Simulation summary

elementary step W((CH3)3CN)(ads) → W(ads) + (CH3)3CN(ads) on the W(110) surface by RPBE//rev-vdW-DF2 (remark: a bond is so stretched that an adsorbate may be little more than its pieces; a ligand is bound by another atom than usual) => activation energy from the adsorbed reactant 0.71 eV
amorphous InZnO_x (In/Zn = 2/1), In atom (bonded to 5 O; 3.09 Å from the defect) at an O vacancy holding one H (charge +1; as H on metal; the missing O was bonded to 3 In and 1 Zn; nearest metals In at 1.9 Å, In at 2.3 Å, In at 2.3 Å, Zn at 2.7 Å and In at 3.3 Å) by LAK on r²SCAN geometries (remark: such values missed their lab check, which had only other elements; a learned potential made the glass) => ¹¹⁵In nuclear quadrupole coupling constant (C_Q) 165 MHz
HfZrO4 (space group P21, No. 4), substitutional Rh on the Zr site, an ordered alloy by DD-RSH-CAM => nearest-neighbour Rh–O distance, charge state 0 1.93 Å, displacement of Rh from the lattice site in charge state 0 0.28 Å, nearest-neighbour Rh–O distance, charge state -1 1.99 Å, displacement of Rh from the lattice site in charge state -1 0.35 Å, nearest-neighbour Rh–O distance, charge state -2 2.07 Å, displacement of Rh from the lattice site in charge state -2 0.30 Å
fluorinated rutile GeO2(110), with 5.6 terminal F and 5.6 bridging F per nm², recoil ejection of GeF from the surface, kick along the outward normal to the group GeF as a whole with ligands that it shared with its neighbours, which has 4 Ge-O, 1 Ge-F and 1 F-Ge bonds to the surface and whose Ge lies 1.96 Å below the highest atom, 1.07 nm² cell at 0 K by DFT (r2SCAN) => mean germanium-oxygen bond length to the surface before the kick 1.86 Å, initial length of the Ge–F bond to the surface 1.92 Å, initial length of the F–Ge bond to the surface 1.92 Å, Ge-F bond distance internal to the group, pre-kick 1.92 Å, initial net Bader charge of the group 1.80 e, initial Bader charge of the Ge recoil atom 2.46 e